Calculated properties

We ran PBEsol+D3 on a (11-20) slab of GaAlAs2 (slab thickness ca. 10 Å, Miller indices {110} referred to the underlying cubic lattice) and found that its ionisation energy is 5.18 eV.
When a neutral La-on-Pd antisite in La2PdCuSb4 (P-4m2) (32-atom cell, from the pure elements) is calculated with GGA-PBEsol, the formation energy E_f is 1.36 eV.
We ran RPBE on monoclinic Ge6SnSi (Pm, no. 6) and found that its energy of mixing ΔE_mix (reference states: Ge3Si and Ge3Sn, both in space group Pmn21) is 22.71 meV per atom.
When the (100) facet of Pt2Mo-type VNi2 (Immm, no. 71) (5.0 Å thick film) is calculated with GGA-PBE (remark: doubtful: it includes the strain energy of another functional's geometry), the surface energy γ is 2.91 J/m2.
We ran GGA-PBE on ZrWS3Se (P3m1) and found that its mean density of states in a window of roughly ±0.4 eV centred on E_F is 0.245 states/eV per atom.
When La4CuNiO8 (Cmmm) is calculated with r²SCAN (remark: doubtful), the mean density of states in a window of roughly ±0.4 eV centred on E_F is 0.252 states/eV per atom and the spin polarization ratio near the Fermi energy is -74.35 %.
When the neutral point defect C_Si (site 5 of 7) in monoclinic SnSi7C8 (Pm, no. 6) (32 atoms per supercell, pure elements as reference) is calculated with PET-OMat-S+D3(BJ) (machine-learned potential), the formation energy E_f is 4.34 eV.
We ran GGA-PBEsol on the (11-20) facet of trigonal CoNiAsSb (P3m1, no. 156) (5.6 Å thick film) and found that its surface energy γ is 1.33 J/m2.
We ran GGA-PBEsol on the (010) facet of orthorhombic CuSc (Cmcm, no. 63) (9.9 Å thick film) and found that its mean density of states in a window of roughly ±0.2 eV centred on E_F is 0.916 states/eV per atom.
We ran GGA-PBE on L10 PdPt (P4/mmm) (remark: doubtful) and found that its mean density of states in a window of roughly ±0.4 eV centred on E_F is 1.563 states/eV per atom.
When the (11-20) facet of trigonal Nb2CN (P3m1, no. 156) (4.9 Å thick film) is calculated with r²SCAN (remark: doubtful: it includes the strain energy of another functional's geometry), the surface energy γ is 1.46 J/m2.
We ran GGA-PBEsol on the neutral point defect N_i in orthorhombic PtPdGeSi (Pmn2_1, no. 31) (32 atoms per supercell, pure elements as reference) and found that its formation energy E_f is 1.92 eV.